Calculated properties

Task: estimate the PET-OMat-S (machine-learned potential) result for Ag₂GeMgSe₄ (No. 82).
Answer: softest optical mode frequency at q = 0 (negative if unstable) 25.22 cm-1

Q: What does GGA-PBEsol give for HfZn₈ (No. 139)?
A: The softest optical mode frequency at q = 0 (negative if unstable) is 73.60 cm-1.

Task: estimate the GGA-PBEsol result for Ni₈Si₂Zn (No. 71).
Answer: softest optical mode frequency at q = 0 (negative if unstable) 124.7 cm-1

Q: What does r²SCAN give for Be₂LiNaP₂ (No. 164)?
A: The softest optical mode frequency at q = 0 (negative if unstable) is 110.1 cm-1.

Q: What does PET-OMat-S (machine-learned potential) give for NbAu (P4/mmm)?
A: The softest optical mode frequency at q = 0 (negative if unstable) is 119.6 cm-1.

Task: estimate the PET-MAD-S 1.6 (machine-learned potential) result for GaScY (No. 129).
Answer: softest optical mode frequency at q = 0 (negative if unstable) 106.3 cm-1

Task: estimate the rVV10 result for Ga₆SeTe₅ (No. 8).
Answer: softest optical mode frequency at q = 0 (negative if unstable) 39.74 cm-1

Task: estimate the PET-OMat-S (machine-learned potential) result for Ge₂IrTi₂ (No. 12).
Answer: softest optical mode frequency at q = 0 (negative if unstable) 69.45 cm-1

Task: estimate the GGA-PBEsol result for Ca₂CuMg₂ (No. 166).
Answer: softest optical mode frequency at q = 0 (negative if unstable) 79.21 cm-1

Task: estimate the GGA-PBEsol result for CuNbRu (No. 107).
Answer: softest optical mode frequency at q = 0 (negative if unstable) 170.1 cm-1

Task: estimate the GGA-PBEsol result for Sn2HgBi2 (P-1).
Answer: softest optical mode frequency at q = 0 (negative if unstable) 57.22 cm-1

Q: What does GGA-PBEsol give for CdKNaS₄Sn (No. 82)?
A: The softest optical mode frequency at q = 0 (negative if unstable) is 68.99 cm-1.

Task: estimate the GGA-PBEsol result for CoFeNi₃ (No. 160).
Answer: softest optical mode frequency at q = 0 (negative if unstable) 92.15 cm-1

Task: estimate the GGA-PBEsol result for Al₂Ga₂PSb₃ (No. 8).
Answer: softest optical mode frequency at q = 0 (negative if unstable) 45.11 cm-1

Q: What does GGA-PBEsol give for Cl₆MgMnRb (No. 5)?
A: The softest optical mode frequency at q = 0 (negative if unstable) is 54.06 cm-1.

Task: estimate the PET-OMat-S (machine-learned potential) result for AgVZr (No. 129).
Answer: softest optical mode frequency at q = 0 (negative if unstable) 58.78 cm-1